Simulation summary

- Pt2HfSc3 (Pmc2_1, No. 26): r²SCAN mean Bader basin volume (Sc) 11.7 Å³, mean Bader basin volume (Hf) 17.0 Å³, mean Bader basin volume (Pt) 34.4 Å³
- Ni3PoO6 (R3, No. 146): r2SCAN+U shifted to the HSE06 gap refractive index at long wavelengths 2.48, electronic permittivity 6.17, refractive index at 589 nm 2.92, birefringence at long wavelengths 0.049, birefringence at 589 nm 0.062, onset of direct absorption at 1 per μm 1.61 eV
- SnCrLiF6 (P312, No. 149): r2SCAN+U mean Bader basin volume (Li) 2.9 Å³, mean Bader basin volume (Cr) 7.5 Å³, mean Bader basin volume (Sn) 19.9 Å³, mean Bader basin volume (F) 14.8 Å³
- C28H22N4 (P-1, No. 2): r2SCAN+rVV10 electron density of states mass 1.9 m_e, effective density of conduction states at 300 K 6.4e+19 per cm³, distance to the next conduction band 0.46 eV, hole mass 4.8 m_e, hole density of states mass 5.6 m_e, effective density of valence states at 300 K 3.3e+20 per cm³
- In2ZrHf (P4/mmm, No. 123): r²SCAN absorption of a small sphere in water (400 to 700 nm) 14 μm²/μm³, absorption of a small sphere in water (700 to 1350 nm) 6.8 μm²/μm³
- U3PbRb2S8 (R3m, No. 160): r2SCAN+rVV10 volume 32 Å³/atom
- Ni4Sc3Ge4 (Immm, No. 71): r²SCAN absorption of a small sphere in water (400 to 700 nm) 14 μm²/μm³, absorption of a small sphere in water (700 to 1350 nm) 4.4 μm²/μm³
- Al2ZnPt2 (P-3m1, No. 164): r²SCAN wavelength (dip in reflectance) 610 nm, reflectance (dip in reflectance) 44 %
- BiZr3 (P2_1/m, No. 11): r²SCAN absorption of a small sphere in water (400 to 700 nm) 13 μm²/μm³, absorption of a small sphere in water (700 to 1350 nm) 5.4 μm²/μm³
- MoLaBa2O6 (P2_1/c, No. 14): r2SCAN+U shear modulus 41.1 GPa, Young's modulus 111 GPa, Poisson ratio 0.35, density 6.29 g/cm³, hydrostatic bulk modulus 127 GPa, universal anisotropy index 0.70
- Sn3Rh4MgBa2 (P-4m2, No. 115): r²SCAN absorption of a small sphere in water (400 to 700 nm) 23 μm²/μm³, absorption of a small sphere in water (700 to 1350 nm) 6.5 μm²/μm³
- Mg11Cu2O13 (C2/m, No. 12): r²SCAN elastic constant (C44) 137 GPa, elastic constant (C55) 92.7 GPa, elastic constant (C66) 141 GPa, elastic constant (C15) -29.0 GPa, elastic constant (C25) -1.9 GPa, elastic constant (C35) -26.9 GPa
- CaSrNF (R3m, No. 160): r²SCAN energy above hull 21 meV/atom, cohesive energy 4.53 eV/atom, density 3.91 g/cm³
- Zn5Au6Ni (Immm, No. 71): r²SCAN energy of formation -0.2 eV/atom
- Cm2ReO5 (I4/m): r²SCAN volume 14 Å³/atom
- Sc4Co (I4/m): r²SCAN log moment slope with log volume 0.70, hydrostatic bulk modulus 62.3 GPa
- La2Mg4NiIr (Amm2): r²SCAN electrons per atom (filled shells, La 5d) 2.7, band centre from the Fermi level (filled shells, La 5d) -1.94 eV, electrons per atom (filled shells, La 4f) 0.2, band centre from the Fermi level (filled shells, La 4f) -1.35 eV, electrons per atom (filled shells, Ni 3d) 9.0, band centre from the Fermi level (filled shells, Ni 3d) -1.57 eV
- tantalum pentafluoride (Cc, No. 9): r2SCAN+rVV10 electron mass (along c) 1.9 m_e
- ZrHfCSb (P6_3mc, No. 186): r²SCAN colour CIELAB (L*) 77, colour CIELAB (a*) 5, colour CIELAB (b*) 7, colour CIELAB (C*) 9
- V2ZrP (Cmcm, No. 63): r²SCAN absorption of a small sphere in water (400 to 700 nm) 12 μm²/μm³, absorption of a small sphere in water (700 to 1350 nm) 4.3 μm²/μm³
- SrGe3Cl8 (Cm, No. 8): r2SCAN+rVV10 mean electron mass 0.84 m_e
- Pd4Ba2As3P (P-4m2, No. 115): r²SCAN electrons per atom (filled shells, As 4p) 3.9, band centre from the Fermi level (filled shells, As 4p) -3.24 eV, electrons per atom (filled shells, P 3p) 3.8, band centre from the Fermi level (filled shells, P 3p) -3.37 eV
- AuCu2Sc (I4/mmm, No. 139): r²SCAN interband ε2 (3 eV) 14, interband ε2 (5 eV) 9.4
- Rh2TaZr (Amm2, No. 38): r²SCAN nearest neighbours (Zr–Rh) 2.64 Å, nearest neighbours (Ta–Rh) 2.70 Å
- TaNb2VN (P4/mmm): r²SCAN mean Bader charge (Ta) -0.08 e, mean Bader charge (Nb) 0.58 e, mean Bader charge (V) 0.76 e, mean Bader charge (N) -1.82 e
- In3Pu (Pm-3m, No. 221): r²SCAN interband ε2 (3 eV) 11, interband ε2 (5 eV) 8.5
- Al2CuIr2MnTi2 (P-4m2, No. 115): r²SCAN bulk modulus 211 GPa
- Ti5YSr4O15 (C2/m, No. 12): r2SCAN+U mean Bader basin volume (Sr) 15.6 Å³, mean Bader basin volume (Y) 13.4 Å³, mean Bader basin volume (Ti) 6.7 Å³, mean Bader basin volume (O) 12.5 Å³
- RhCo2FeN (P4/mmm, No. 123): r²SCAN resistivity times mean free path along worst axis 13.5 ×10⁻¹⁶ Ω m², spin polarisation of current -10 %
- U2Li3KSe6 (C2/m, No. 12): r2SCAN+rVV10 field gradient Vzz (K) -1.40 ×10²¹ V/m², field gradient's asymmetry (K) 0.29, quadrupole coupling size (K) 2.05 MHz, highest NQR line (K) 1.04 MHz
- Y10B2Br15 (P-1, No. 2): r2SCAN+rVV10 nearest neighbours (Y–B) 2.47 Å, nearest neighbours (Y–Br) 2.83 Å
- Ga2Pt3Pd2 (C2/m, No. 12): r²SCAN mean interband ε2 from 800 to 2500 nm 36